Calculated properties

| Compound | Space group | Method | Result |
|---|---|---|---|
| BaTaV2O8 | No. 1 | r2SCAN+U | number of 2p electrons per oxygen atom in filled states 4.9; mean energy of the filled oxygen 2p states measured from the valence band edge -4.62 eV |
| Cs4BiSbCl12 | No. 141 | r2SCAN+rVV10 | EFG Vzz (Cs) -2.84 ×10²¹ V/m²; EFG asymmetry parameter η at the Cs site 0.00; unsigned quadrupole coupling constant (QCC) of Cs 0.235 MHz; highest NQR transition frequency for Cs 0.050 MHz; EFG Vzz (Bi) -1.53 ×10²¹ V/m²; EFG asymmetry parameter η at the Bi site 0.00 |
| ordered Ni3In0.5Al0.5 | No. 123 | DFT (r2SCAN) | magnetic moment at the Al site -0.03 Bohr magnetons |
| Mg14TiVO16 | No. 47 | r2SCAN+U | unsigned quadrupole coupling constant (QCC) of V 1.35 MHz; highest NQR transition frequency for V 0.278 MHz |
| RbNiNpS3 | No. 11 | r2SCAN+rVV10 | closest Ni–S contact distance 2.25 Å; closest Np–S contact distance 2.65 Å; closest Rb–S contact distance 3.35 Å |
| Ru4IrGa5 | No. 123 | DFT (r2SCAN) | bulk modulus B 230 GPa |
| Ba2ZnGa2 | No. 71 | DFT (r2SCAN) | absorption cross section per unit volume of a small sphere in water from 400 to 700 nm 17 μm²/μm³; absorption cross section per unit volume of a small sphere in water from 700 to 1350 nm 6.0 μm²/μm³ |
| C10H8BiCl3N2 | No. 2 | hybrid DFT (HSE06) | theoretical E_gap 3.46 eV |
| Ca3WN3 | No. 63 | DFT (r2SCAN) | number of 5d electrons per tungsten atom in filled states 4.2; barycentre of the filled part of the W 5d band referenced to the Fermi energy -4.35 eV; number of 2p electrons per nitrogen atom in filled states 4.5; barycentre of the filled part of the N 2p band referenced to the Fermi energy -4.36 eV |
| Zn2SnSiP4 | No. 82 | GW (G0W0 from r2SCAN) | theoretical Eg^dir 2.27 eV; QP renormalization factor Z_VBM 0.77; Z factor at the conduction band edge 0.79; theoretical SOC-corrected band gap 2.04 eV; theoretical direct gap Eg,dir with spin-orbit coupling included 2.25 eV |
| C9H15NOS | No. 2 | hybrid DFT (HSE06) | theoretical Eg^dir 4.69 eV; theoretical SOC-corrected band gap 4.56 eV |
| V2GeN | No. 194 | r2SCAN+SOC | m_orb(V) for M ∥ c -0.011 Bohr magnetons; orbital moment μL of V for spins parallel to the a axis -0.010 Bohr magnetons |
| K3Pb2USe6 | C2/m | r2SCAN+rVV10 | size of the spin moment per uranium atom with spin-orbit interaction included 1.22 Bohr magnetons |
| Hf2RhZn | No. 123 | DFT (r2SCAN) | Hf 5d contribution to N(EF) in states per eV per Hf atom 0.68; Rh 4d contribution to N(EF) in states per eV per Rh atom 0.63; Zn 3d contribution to N(EF) in states per eV per Zn atom 0.008 |
| Ni4AuAl5 | P4/mmm | DFT (r2SCAN) | formation energy from the elements -0.59 eV per atom |
| SrAu10Sn | Pmmm | DFT (r2SCAN) | color coordinate L* 80; CIELAB red-green coordinate a* 4; b* value 6; C* (CIELAB color) 7 |
| Li3In3CrCl8 | C2/m | hybrid DFT (HSE06) | largest sphere-integrated Cr moment magnitude 3.48 Bohr magnetons |
| Ag4SiO4 | P42/n | DFT (r2SCAN) | formation energy from the elements -1.11 eV per atom |
| Ni4PdIn | No. 216 | DFT (r2SCAN) | density of states at the Fermi level 0.74 per eV per atom |
| CuAg4Ga4 | No. 139 | DFT (r2SCAN) | ε2^inter(0.5 eV) 80; ε2^inter(0.75 eV) 64; ε2^inter(1 eV) 57; ε2^inter(1.25 eV) 54; ε2^inter(1.5 eV) 38; ε2^inter(2 eV) 20 |
| Fr2GeP2 | No. 72 | r2SCAN+rVV10 | formation energy from the elements -0.48 eV per atom |
| Zr4AuC2As | P-6m2 | DFT (r2SCAN) | ε2^inter(0.5 eV) 64; ε2^inter(0.75 eV) 47; ε2^inter(1 eV) 46; ε2^inter(1.25 eV) 29; ε2^inter(1.5 eV) 16; ε2^inter(2 eV) 6.6 |
| LiY4BiS8 | No. 160 | r2SCAN+rVV10 shifted to the HSE06 gap | no(589 nm) 2.53; refractive index for 589 nm light polarised parallel to the c-axis 2.56 |
| La5RhS4 | No. 139 | r2SCAN+rVV10 | bulk modulus B 83 GPa |
| ScNi4Al3 | No. 166 | DFT (r2SCAN) | EFG Vzz (Sc) -0.59 ×10²¹ V/m²; EFG asymmetry parameter η at the Sc site 0.00; unsigned quadrupole coupling constant (QCC) of Sc 3.12 MHz; highest NQR transition frequency for Sc 0.668 MHz |
| KPbInCl6 | No. 163 | r2SCAN+rVV10 | E above hull 33 meV/atom; cohesive energy 3.25 eV per atom; D_calc 3.47 g/cm^3; formation energy with SOC -1.599 eV per atom |
| Ni5AlSi2 | No. 55 | DFT (r2SCAN) | EFG Vzz (Al) -2.29 ×10²¹ V/m²; EFG asymmetry parameter η at the Al site 0.40; unsigned quadrupole coupling constant (QCC) of Al 8.12 MHz; highest NQR transition frequency for Al 2.37 MHz; EFG Vzz (Si) 1.33 ×10²¹ V/m²; EFG asymmetry parameter η at the Si site 0.08 |
| Cs2KPaSe4 | No. 10 | r2SCAN+SOC | spin splitting ΔEVB 0.00 meV; valence-band spin-splitting coefficient α 0.00 eV Å; conduction-band spin splitting Δc 0.00 meV; k-linear conduction-band spin-splitting coefficient 0.00 eV Å |
| Y3InO | No. 1 | r2SCAN+rVV10 | ħω_p 1.31 eV; rms Fermi velocity ⟨v_F²⟩^(1/2) 1.96 ×10⁵ m/s; electrical resistivity times electron MFP 59.7 ×10⁻¹⁶ Ω m²; minimum plasma energy ħω_p 1.12 eV; largest principal plasma frequency 1.48 eV; ρ × λ (best axis) 50.9 ×10⁻¹⁶ Ω m² |
| Y5Sc5Sn6 | No. 38 | DFT (r2SCAN) | total magnetic moment per atom 0.08 Bohr magnetons per atom |
| C14H18N2OS | No. 2 | r2SCAN+rVV10 | number of 2p electrons per nitrogen atom in filled states 3.5; mean energy of the filled nitrogen 2p states measured from the valence band edge -6.03 eV; number of 3p electrons per sulfur atom in filled states 4.4; mean energy of the filled sulfur 3p states measured from the valence band edge -1.30 eV |
| Ca2Pt3InGe4 | P-4m2 | DFT (r2SCAN) | volume per atom 19.6 Å3/atom |